Calculations on the reaction O-Ti(NMe2)3* → O-Ti(NMe2)(NMeCH2)* + HNMe2 (hydrogen transfer between ligands; following O-H* + Ti(NMe2)4 → O-Ti(NMe2)3* + HNMe2; the grafted Ti is bonded to one O of the surface) on anatase TiO₂(001) with a terminal hydroxyl coverage of 4.7 OH/nm² (1.28 nm² supercell) with transition-state theory on RPBE//r²SCAN+rVV10 (remark: not checked against measurements; the starting surface has a lower form) yield a lg(k/s⁻¹) at 100 °C of -8.1, a lg(k/s⁻¹) at 200 °C of -3.8, a lg(k/s⁻¹) at 300 °C of -1.0 and a lg(k/s⁻¹) at 400 °C of 1.0.
With RPBE ΔSCF on r²SCAN+rVV10 geometries, we obtain for a Si atom (bonded to 3 H and N, and to 2 Mo of the surface) of intact adsorbed SiH3(NEt2) on adsorbate-free Mo(110) (adsorbed at an areal density of 0.89/nm²) (remark: its lab check passed, but had no case like this; at best metastable, as a reacted form is lower) an EB(Si 2p3/2) (EF = 0, calibrated to one experimental line) of 100.33 eV.